Computed values

When orthorhombic Tm2ReC2 (Pnma) is calculated with r²SCAN, the mean interband ε2 from 800 to 2500 nm is 17. We ran r²SCAN on tetragonal Y2NiAl4Ge2 (I4/mmm) and found that its mean interband ε2 from 800 to 2500 nm is 18. We ran r²SCAN on trigonal Pd2Ag3Au (P-3m1) and found that its mean interband ε2 from 800 to 2500 nm is 26. When hexagonal LiPd6Si4 (P-6m2) is calculated with r²SCAN, the mean interband ε2 from 800 to 2500 nm is 38. When trigonal PdCuAl3 (P3m1) is calculated with r²SCAN, the mean interband ε2 from 800 to 2500 nm is 14. We ran r2SCAN+rVV10 on monoclinic CuMo6Se6 (C2/m) and found that its mean interband ε2 from 800 to 2500 nm is 4.4. When LiSbPo2 (C2/c) is calculated with r2SCAN+rVV10, the mean interband ε2 from 800 to 2500 nm is 33. We ran r²SCAN on orthorhombic CaLaGe2 (Amm2) and found that its mean interband ε2 from 800 to 2500 nm is 19. We ran r²SCAN on Nb2Pd9Te (P4/mmm) and found that its mean interband ε2 from 800 to 2500 nm is 41. We ran r2SCAN+rVV10 on BaPd2As (I41/amd) and found that its mean interband ε2 from 800 to 2500 nm is 13. When orthorhombic SmOs2B2 (Fddd) is calculated with r²SCAN, the mean interband ε2 from 800 to 2500 nm is 22. When tetragonal Sr2Ga3Al4Sn (P-4m2) is calculated with r²SCAN, the mean interband ε2 from 800 to 2500 nm is 21. We ran r²SCAN on hexagonal HfRuAl (P-62m) and found that its mean interband ε2 from 800 to 2500 nm is 32. When hexagonal ZrPdGa (P63/mmc) is calculated with r²SCAN, the mean interband ε2 from 800 to 2500 nm is 29. We ran r²SCAN on tetragonal TaRh2Cu (P4/mmm) and found that its mean interband ε2 from 800 to 2500 nm is 20. When rhombohedral Y2AuAl6Ge4 (R-3m) is calculated with r²SCAN, the mean interband ε2 from 800 to 2500 nm is 15. When Sr8P5Te (I-4) is calculated with r2SCAN+rVV10, the mean interband ε2 from 800 to 2500 nm is 3.0. When orthorhombic LaRu2RhB2 (Cmmm) is calculated with r²SCAN, the mean interband ε2 from 800 to 2500 nm is 29. When V6Zn2C (P-62m) is calculated with r²SCAN, the mean interband ε2 from 800 to 2500 nm is 43. When tetragonal YRuIrGe2 (I-4m2) is calculated with r²SCAN, the mean interband ε2 from 800 to 2500 nm is 17. We ran r²SCAN on orthorhombic Dy2ReC2 (Pnma) and found that its mean interband ε2 from 800 to 2500 nm is 19. We ran r²SCAN on tetragonal ZrGa3 (I4/mmm) and found that its mean interband ε2 from 800 to 2500 nm is 16. When tetragonal Zr2PtGa2 (P4/mbm) is calculated with r²SCAN, the mean interband ε2 from 800 to 2500 nm is 24. We ran r²SCAN on LaPaPt2Ge2 (P-3m1) and found that its mean interband ε2 from 800 to 2500 nm is 31.